| compound | space group | system | method | remark | electron effective mass m* [m0] |
|---|---|---|---|---|---|
| Cs₂PoCl₂Br₄ | I4/mmm, #139 | - | SCAN+rVV10 | - | 0.57 |
| Cs2Pb2I3Br3 | Pmc21 | - | r²SCAN | - | 0.67 |
| ordered W₀.₅Mo₀.₅S₀.₅Se₁.₅ | Pmc2₁, #26 | - | rVV10 | - | 0.72 |
| SbAlTe₃ | P2₁/m, #11 | - | HSE06 | doubtful: the gap is so narrow that the bands may be inverted | 0.21 |
| BaSb₂B₂O₇ | R32, #155 | - | r²SCAN | - | 0.66 |
| spinel Sc₂MgSe₄ | - | - | LDA | - | 0.43 |
| KGeF2Cl | P21/m | - | r2SCAN+D3(BJ) | doubtful | 2.23 |
| ordered Sr₁.₅Ca₀.₅NH | R3̄m, #166 | - | PBEsol | - | 0.57 |
| Rb2In2SeS3 | Pm | - | r²SCAN | - | 0.21 |
| Sr₃BaLiB₃N₆ | R3̄m, #166 | - | r²SCAN | - | 0.39 |
| NbSeSI₂ | P1̄, #2 | two-dimensional structure, 2-layer slab | rVV10 | - | 1.02 |
| Bi4As4Se8Te3S | Pm | - | rev-vdW-DF2 | doubtful: the gap is so narrow that the bands may be inverted | 0.13 |
| As₂OS₂ | P1, #1 | - | r2SCAN+rVV10 | - | 0.31 |
| CoLiNa₂H₆ | Fm3̄m, #225 | - | PBEsol | - | 0.86 |
| CaOCl | C2/m, #12 | two-dimensional structure, 1-layer | HSE06+D3 | - | 0.80 |
| ordered Hf₀.₆Zr₀.₄S₀.₈Se₁.₂ | Cm, #8 | - | EV93 | doubtful | 0.55 |
| ordered Ca₃Si₀.₅Ge₀.₅N₃ | R3, #146 | - | PBEsol | - | 1.15 |
| AgCuK₄Sb₂ | C2/m, #12 | - | PBEsol | - | 0.39 |
| Cd₄At₇Cl | P1, #1 | - | PBEsol | - | 0.18 |
| RuLaSbO₆ | P312, #149 | - | HSE06 | doubtful | 1.96 |
| TaCuAg₂Te₄ | P4̄2m, #111 | - | HSE06 | - | 1.02 |
| In₂Rb₂As₂O | C2/m, #12 | - | r²SCAN | - | 0.17 |
| ScSbSeTe₂ | C2/m, #12 | two-dimensional structure, 1-layer | HSE06+D3 | - | 0.38 |
| ordered Mg₀.₇₅Zn₀.₂₅Te | Cm, #8 | - | HSE06 | - | 0.19 |